Computed values

orthorhombic Ca2TiSnO6 (space group Pmm2, #25)
functional: r²SCAN
remark: doubtful: it includes the strain energy of another functional's geometry
heat of formation: -2.90 eV per atom